formula; system; theory; remark; length of the shortest silicon–carbon bond [angstrom]; longest Si–C bond length [angstrom]; r(Si-Sb) [angstrom]; height z (z = 0 at the top heavy atom of the adsorbate-free surface) [angstrom]
α-cristobalite SiO2(101) with 4.9 single silanols per nm²; "Si atom (in C6H18ClInSbSi2; bonded to 3 C and Sb; one of 2 alike) of the adsorbed product of the step O-InCl2* + Sb(SiMe3)3 → O-InCl(Sb(SiMe3)2)* + SiMe3Cl (earlier: InCl3 monomer binds at O-H and loses Cl as HCl), coverage 0.61 per nm²"; r2SCAN+rVV10; the product may have lower forms; 1.86; 1.87; 2.62; 2.7